With r2SCAN-D4/SMD//B3LYP-D4 with no outer waters, we obtain for the aqueous complexation reaction Ga(NO3)2(H2O)4⁺ + NO3⁻ = Ga(NO3)3(H2O)3⁰ + H2O (ligand, in any protonation state: nitrate) (remark: the same calculation in ωB97M-V/SMD missed its lab check; the method's mean absolute error on like measurements is 10.1 log units) a base-10 logarithm of the binding constant K at 25 °C of 2.0. Calculations on an O vacancy near the SiO2/Al0.25Ga0.75N interface, polar faces of Al0.25Ga0.75N (1.0 Å into the a-SiO2 layer from interface 1 with the (0001) metal face of Al0.25Ga0.75N) with HISS (remark: one site in one model; includes a wider rearrangement of the stack; the same calculation in HSE06 missed its lab check) yield a defect transition level (+2/0) above EV of Al0.25Ga0.75N of 2.74 eV. With r2SCAN+rVV10, we obtain for one B atom on suspended 1H-MoS2 monolayer with a closest-spaced top–bottom pair of S vacancies (remark: barely checked against measurements) a binding energy at the most stable site (relative to the free atom, positive if bound) of 5.54 eV and a change in adsorption energy from the pristine sheet to the deepest site, negative if more strongly bound of -2.74 eV. Calculations on a defect pair of a N dopant on a S site and a Ta dopant on a Mo site in 2H-MoS2 (space group P63/mmc, #194) (2H phase, experimental lattice parameters, -1 charge state, Cs symmetry) with HSE yield a mean N–Mo distance (defect N to 2 Mo neighbours) of 2.001 Å. With r²SCAN, we obtain for a Zn atom (neighbours O at 1.91, 1.97 and 1.99 Å; H at 1.73 Å; nearest metal In at 2.95 Å; 1.73 Å from the defect) at interstitial H (charge -1; as H on metal; nearest metals Zn at 1.7 Å, In at 1.9 Å, In at 3.1 Å, Zn at 3.2 Å and In at 3.2 Å) in a-InGaZnO (In:Ga:Zn = 4:1:1) (remark: not checked against measurements; a learned potential made the glass; usually not the lowest form at this charge; without the cell's charged background, about 0.2 eV higher per unit of positive charge; with the core hole its sign may differ) a ΔEB(Zn 1s, initial state) with respect to the pristine-film Zn average of 0.12 eV and an initial-state Zn 1s core-level binding energy shift relative to the same atom in the defect-free structure of 0.43 eV. With RPBE, we obtain for a 5-atom Nb cluster on Al(111) (lowest form found, unreacted with the surface) (remark: the same calculation in r2SCAN+rVV10 missed its lab check; rests on an intact structure that is metastable against reacting with the surface) an average adatom–adatom binding energy per atom of the cluster, isolated-adatom reference (positive = attractive) of 1.46 eV, an E_(N−1) + E1 − EN (adsorbed clusters and isolated adatom) of 1.69 eV, an energy per atom relative to the bulk metal of 1.33 eV and an average energy per atom needed to remove all atoms of the cluster from the surface to vacuum as free atoms of 5.05 eV. Calculations on an O atom (neighbours Ga at 1.85 Å (which has 4 O), Ga at 1.86 Å (4 O), Zn at 1.95 Å (4 O); 3.64 Å from the defect) at an O vacancy holding two H (charge 0; as two H on metals; the missing O was bonded to 1 Ga and 3 Zn; nearest metals Ga at 1.6 Å, Zn at 2.1 Å, Zn at 2.2 Å, Zn at 2.7 Å and Zn at 3.4 Å) in a-InGaZnO (In:Ga:Zn = 1:3:6) with HSE06 on r2SCAN geometries (remark: such values missed their lab check; a learned potential made the glass) yield a C_Q(¹⁷O) of 6.13 MHz and a quadrupolar asymmetry parameter ηQ of 0.23. With r2SCAN on HSE06 geometries, we obtain for a Rh dopant on a Sn site in cassiterite (SnO2) (charge +1, spin 1, about D2h symmetry, nucleus: Sn with 6 O at 2.05 to 2.10 Å, 3.2 Å from the atom with the most spin, mean of 2 alike) (remark: the isotropic part lacks core polarization) an isotropic component of the tin-119 hyperfine tensor of 75.7 MHz and a ¹¹⁹Sn dipolar hyperfine coupling T (A∥ = a_iso + 2T) of 0.70 MHz.